Calculated properties

gaseous Cu(CNMe), name: (methyl isocyanide)copper
functional: ωB97M-V//ωB97X-D3(BJ)
Cu 4s character of the added electron's orbital in the dissociated anion: 98 %
r.m.s. radius of the captured electron's orbital in the anion after dissociation: 2.2 Å